In3Ga4P6As in R3m, rhombohedral, (0001)-plane biaxial strain: -1.5%
functional: DFT (r2SCAN)
remark: without LO-TO splitting
top optical phonon: 387 cm-1